{"compound": "an extra Sb atom in amorphous TiSi", "system": "relaxed from the largest voids, mean over sites", "method": "RPBE on r²SCAN geometries", "remark": "not checked against measurements; a learned potential made the glass", "E_sol vs. bulk Sb [eV]": 1.14}
{"compound": "amorphous GeO2", "system": "one H2 molecule, at one cell's lowest site, centred 2.91 Å from the nearest atom of the undisturbed glass, closest contact H to O 2.69 Å", "method": "rev-vdW-DF2 on r²SCAN+rVV10 geometries", "remark": "not checked against measurements; a learned potential made the glass", "insertion energy (from the gas phase, negative when bound) [eV]": -0.11}
{"compound": "Ta2N (ditantalum nitride)", "space_group": "P-31m, no. 162", "system": "gallium on the nitrogen site, the lowest of the inequivalent sites", "method": "DFT (r2SCAN)", "remark": "not checked against measurements", "E_sol(Ga) vs. bulk Ga and N2 [eV]": 6.45}
{"compound": "Mo3Al", "space_group": "Pm-3n", "system": "Ta on Al's site", "method": "PBEsol on r²SCAN geometries", "remark": "not checked against measurements", "Ta impurity formation energy, referenced to bulk Ta and bulk Al [eV]": 1.38}
{"compound": "RhSi (rhodium silicide)", "space_group": "Pnma, no. 62", "system": "lanthanum on the silicon site", "method": "RPBE on r²SCAN geometries", "remark": "not checked against measurements; may not be converged with the cell's size", "La impurity formation energy, referenced to bulk La and bulk Si [eV]": 2.81}
{"compound": "TiSi2", "space_group": "Cmcm", "system": "Sn on Si's site, the lowest of the inequivalent sites, rich limits set by the pure elements or spontaneous vacancies, ignoring other compounds", "method": "DFT (r2SCAN)", "remark": "not checked against measurements", "heat of solution of bulk tin at the Ti-rich limit [eV]": 0.58, "heat of solution of bulk tin at the Si-rich limit [eV]": 1.28}
{"compound": "Ta5N6", "space_group": "P63/mcm, no. 193", "system": "F at a vacancy trap on the N sublattice, F next to 4 Ta and 4 N, including the vacancy's formation, F taken from HF with release of H2, removed N referred to the pure element", "method": "r²SCAN+rVV10 on rescaled r²SCAN geometries", "remark": "not checked against measurements; the real crystal is probably full of vacancies, unlike this ideal one", "solution energy without ZPE correction [eV]": 2.39, "solution energy E_sol with r²SCAN ZPE [eV]": 2.33}
{"compound": "amorphous Zr2Al2O7", "system": "one N2 molecule, at one cell's lowest site, centred 1.81 Å from the nearest atom of the undisturbed glass, closest contact N to O 2.40 Å", "method": "r²SCAN on r²SCAN+rVV10 geometries", "remark": "not checked against measurements; a learned potential made the glass; bonds of the glass change; for the intact gas, which may also react with the glass", "insertion energy (from the gas phase, negative when bound) [eV]": 1.30}
{"compound": "an extra Co atom in amorphous SiOₓ with x = 1.5", "system": "charge +2, Fermi level at mid-gap, mean over cells' lowest sites", "method": "PBEsol on r²SCAN geometries", "remark": "not checked against measurements; the glass is a bond-switching model; this method may prefer other sites", "E_sol vs. bulk Co [eV]": 5.28, "E_sol (ref. free Co atom) [eV]": -0.55}
{"compound": "V2N (divanadium nitride)", "space_group": "P-31m, no. 162", "system": "zinc on the nitrogen site, the lowest of the inequivalent sites", "method": "PBEsol on r²SCAN geometries", "remark": "not checked against measurements", "E_sol(Zn) vs. bulk Zn and N2 [eV]": 7.42}
{"compound": "Mo2C (dimolybdenum carbide)", "space_group": "Pbcn, no. 60", "system": "oxygen interstitial, most stable site, O taken from O2 gas", "method": "r²SCAN+rVV10 on rescaled r²SCAN geometries", "remark": "not checked against measurements; the lowest interstitial has a host atom off its site, which may take a high barrier to reach; in the undisturbed crystal it would dissolve less, bind to vacancies more strongly and perhaps move faster", "solution energy without ZPE correction [eV]": -0.55, "solution energy E_sol with r²SCAN ZPE [eV]": -0.49}
{"compound": "TaN", "space_group": "P-62m", "system": "interstitial W", "method": "PBEsol on r²SCAN geometries", "remark": "not checked against measurements; may not be converged with the cell's size", "E_sol(W) vs. bulk W [eV]": 10.20}
{"compound": "MoC (molybdenum monocarbide)", "space_group": "P-6m2, no. 187", "system": "hafnium on the molybdenum site", "method": "PBEsol on r²SCAN geometries", "remark": "not checked against measurements", "Hf impurity formation energy, referenced to bulk Hf and bulk Mo [eV]": 0.66}
{"compound": "NiSi2", "space_group": "Fm-3m", "system": "interstitial Co", "method": "RPBE on r²SCAN geometries", "remark": "not checked against measurements; it pushes an atom of Ni off its site", "E_sol(Co) vs. bulk Co [eV]": 0.19}
{"compound": "Pd2Si (palladium silicide)", "space_group": "P-62m, no. 189", "system": "silver interstitial", "method": "optB86b-vdW on r²SCAN geometries", "remark": "not checked against measurements", "E_sol(Ag) vs. bulk Ag [eV]": 0.98}
{"compound": "Mo2N (dimolybdenum nitride)", "space_group": "I41/amd, no. 141", "system": "bismuth on the molybdenum site", "method": "PBEsol on r²SCAN geometries", "remark": "not checked against measurements; the host's order may not be its lowest; the perfect host can distort, which makes this less sure; may not be converged with the cell's size", "Bi impurity formation energy, referenced to bulk Bi and bulk Mo [eV]": 3.81}